DFT results

Experiment gives Bi2Te3 (R-3m) an electron affinity of 5.2 eV.
Task: estimate the vdW-DF-cx result for a sheet of Bi2Te3 in R-3m (3 layers).
Answer: E_vac − E_CBM 4.40 eV